Computed values

At the hybrid DFT (HSE06) level, TiOs2Si (Fm-3m, #225) shows a calculated E_g of 0.73 eV.
At the MS-B86bl level, L12 Au3Cu shows an electronic density of states near the Fermi level (within about 0.4 eV) of 0.267 states/eV per atom.
At the DFT (r2SCAN) level, Si substituting for C in Yb3InC (Pm-3m) (1 in 7) shows an electronic density of states near the Fermi level (within about 0.4 eV) of 5.566 states/eV per atom.
At the rev-vdW-DF2 level, the neutral point defect V(Ge) (site 2 of 3) in Y2Cu3GaGe4 (P-4m2, #115) (30-atom cell) shows an electronic density of states near the Fermi level (within about 0.4 eV) of 0.279 states/eV per atom.
According to HSE12, Au substituting for Pt in Ba4PtPd2 (I-42d) (1 in 4) has an electronic density of states near the Fermi level (within about 0.4 eV) of 0.442 states/eV per atom.
At the HISS level, Zr2GaN (R3m, #160) shows a calculated E_g of 0.00 eV.
At the hybrid DFT (HSE06) level, the neutral point defect In(Au) in Sr2IrAuIn4 (Amm2, #38) (32-atom cell) shows an electronic density of states near the Fermi level (within about 0.4 eV) of 0.377 states/eV per atom.
At the SCAN+rVV10 level, the (010) facet of Al2PSb (Pmc21, #26) (14.2 Å film) shows a conduction band minimum below the vacuum level of 4.06 eV.